crystal & case & theory & remark & result \\
\hline
clean GaAs(001) with α-type c(4×4) reconstruction & reaction As2(g) → As2* (adsorption of a growth species), slab model with a 1.28 nm² lateral cell & HSE06-D3(BJ)//r2SCAN+rVV10 & not checked against measurements & adsorption energy (negative if bound) -1.66 eV \\
adatom of phosphorus on the (111)-oriented aluminum surface & lowest-energy site at a coverage of 2.0 P/nm² & RPBE on rescaled rev-vdW-DF2 geometries & the same calculation in rev-vdW-DF2 missed its lab check on pure metals & adsorption energy (P taken from gaseous PH3 minus 3/2 H2, negative if exothermic) -0.69 eV \\
AlMe3 adsorbed on amorphous SiO2 with 2.1 OSiMe3 and 2.1 OH per nm² & intact molecule, surface coverage 0.69 nm^-2 & ωB97M-V//r2SCAN+rVV10 & not checked against measurements; distant slab atoms move, so it may depend on the cell's size; one small patch, and a learned potential made the glass; the surface is metastable, as it has a lower form & adsorption energy (against half a free Al2Me6 molecule) -0.68 eV \\
one He atom on free-standing monolayer h-BN with a triangular nine-atom hole (six B and three N) whose 9 rim atoms each carry one H & - & RPBE-D3(0) on r2SCAN+rVV10 geometries & r2SCAN+rVV10 missed its lab check on the few such cases measured & adsorption energy (in its physisorption well, negative if bound) -0.033 eV \\